Simulation summary

| compound | system | method | remark | result |
|---|---|---|---|---|
| 4H-SiC | Ge dopant on a Si site, 4H polytype, charge 0, on the Si site with 4 C at 1.89 to 1.90 Å, atom: Si with 4 C at 1.87 to 1.90 Å, 3.1 Å from the defect | r2SCAN ΔSCF | such values missed their lab check; the frozen core may make Si's shifts 10 to 20% too large | Si 2p core-level shift relative to the same site in the perfect crystal -0.03 eV; Si 2p BE shift referenced to the mean over Si sites in the pristine host -0.01 eV; initial-state contribution to the Si 2p core-level shift relative to the same site in the perfect crystal -0.04 eV; final-state relaxation contribution to the Si 2p BE shift from the perfect-lattice value at the same site 0.01 eV |
| Si4O5N2 on Si(001) | Si atom (bonded to 1 O at 1.64 Å and 3 Si at 2.31 to 2.36 Å; bonded to the added O; 2.1 Å into the Si from the interface) at interstitial O (charge 0; 0.9 Å into the Si from the interface) in a stack | r2SCAN ΔSCF on HSE06 geometries | atoms' shifts narrowly missed their lab check; one small model of the interface; the frozen core made Si's shifts 12% too large in test molecules | Si 2p binding energy minus its mean over interior atoms of the silicon without the defect 0.84 eV |